First-principles data

the gas-phase dissociative electron attachment e⁻ + Mo(NtBu)2Me2 → Mo(NtBu)2Me⁻ + CH3 was studied in ωB97M-V//ωB97X-D3(BJ) (remark: not checked against measurements; a ground state's spin is unsure), where its 0 K thermochemical threshold energy equals 1.68 eV.
Within r²SCAN-D4//ωB97X-D3(BJ), the gas-phase dissociative electron attachment e⁻ + TiBr → Ti⁻ + Br (remark: not checked against measurements; includes a large, rough spin-orbit shift) is found to have a 0 K thermochemical threshold energy of 3.70 eV.
the gas-phase dissociative electron attachment e⁻ + InH2Me → InH2 + CH3⁻ was studied in PBE0-D3(BJ)//ωB97X-D3(BJ) (remark: not checked against measurements), where its 0 K thermochemical threshold energy equals 2.70 eV.
the Sn(OH)2⁺ + Cl + 2e⁻ channel in electron ionization of gaseous SnCl(OH)2 was studied in PBE0-D3(BJ)//ωB97X-D3(BJ) (remark: not checked against measurements), where its 0 K thermochemical threshold energy equals 11.25 eV.